At the DD-RSH-CAM level, C$_{Ta}$ in ferroelectric lithium tantalate shows a C–O nearest-neighbour bond length for charge +3 of 1.27 Å, an off-centre displacement of the C atom at charge +3 of 1.18 Å, a C–O nearest-neighbour bond length for charge -1 of 1.27 Å and an off-centre displacement of the C atom at charge -1 of 1.13 Å.
At the r2SCAN meta-GGA level, C on Zr's site in HfZrO4 in P-1 (an ordered alloy) (remark: this charge state isn't settled) shows a C–O nearest-neighbour bond length for charge 0 of 1.28 Å, an off-centre displacement of the C atom at charge 0 of 1.30 Å, a C–O nearest-neighbour bond length for charge -1 of 1.37 Å and an off-centre displacement of the C atom at charge -1 of 1.03 Å.